[PBEsol] diffusion of the Ge interstitial or interstitialcy along the Σ13 (510)[001] symmetric tilt grain boundary in diamond-cubic Si, q = 0 e (remark: not checked against measurements): ΔE_seg (reference: same defect in bulk Si, < 0 favors segregation) = -1.40 eV